First-principles data

1. clean (100)-oriented TiN surface, surface Ti atom (bonded to 5 N, and to O of the adsorbate; 0.1 Å below the adsorbate-free surface's top heavy atom; one of 4 alike) beside intact adsorbed Hf(OMe)4, 0.86 nm⁻² coverage: r2SCAN+rVV10 shortest bond length Ti-N 2.02 Å, longest bond length Ti-N 2.24 Å, bond length Ti-O (to the adsorbate) 2.21 Å